Calculated properties

Calculations on the elementary step cyclo[CH2CH2CH2CH2CH2CH]* → cyclo[CH2CH2CH2CH2CHCH]* + H* on the Ru(10-15) surface with optB88-vdW//rev-vdW-DF2 (remark: not checked against measurements) yield a reaction energy (each species adsorbed separately) of -0.59 eV.

Calculations on the etch step *MoCl2 + *Cl → MoCl3(g) (the Mo is an adatom, and takes Cl from the terrace) on Mo(110) with 5.4 Cl/nm² on the terrace (surface unit cell of 1.12 nm²) with r²SCAN+rVV10 (remark: not checked against measurements; a structure isn't fully relaxed) yield a reaction energy (to the adsorbed products, before desorption) of 0.77 eV.